Computed values

compound	space group	case	theory	remark	result
wurtzite GaN	P63mc	Ca on Ga's site next to P on N's site	HSE06	Ca_Ga–P_N(+5) can rearrange into a lower defect; Ca_Ga–P_N(+5) may not be converged; Ca_Ga–P_N can rearrange into a lower defect	defect magnetic moment μ in the q = +5 state 0 Bohr magnetons
low-BaO<sub>5</sub>Si<sub>2</sub> (100)	-	Ba-terminated, with 2 O beneath, from the bulk band edges	HSE06	-	conduction band minimum below the vacuum level -0.60 eV